monoclinic ScCu2InO4 (#12) by LDA+U → computed band gap Eg 1.39 eV
K2RbBiCl6 (Fm-3m), at 1.5 GPa by HSE06 → computed band gap Eg 4.67 eV
trigonal Sn2GeTe3 (#164), -1.2% strain applied along the [1-100] axis by LDA → computed band gap Eg 0.00 eV
orthorhombic Cu2SeBr2 (#47), pressure: 4 GPa by PBEsol+D3(BJ) → computed band gap Eg 0.00 eV